Simulation summary

formula  system  theory  remark  Fermi level position above the Si0.25Ge0.75 VBM where the stable charge state changes between 0 and -1 [eV]  Fermi level position above the Si0.25Ge0.75 VBM where the stable charge state changes between 0 and -2 [eV]  Fermi level position above the Si0.25Ge0.75 VBM where the stable charge state changes between -1 and -2 [eV]
O vacancy near the interface of SiO2 on Si0.25Ge0.75(001) at its own lattice constant  depth in a-SiO2 = 0.0 Å, relative to interface 1  TASK  one site in one model; one charge is only metastable; the same calculation in HSE06 missed its lab check  3.52  2.35  1.18